Co [Fm-3m] by EAM (force field) -> largest normal-mode wavenumber at the simulation cell's Brillouin-zone center 315.6 cm⁻¹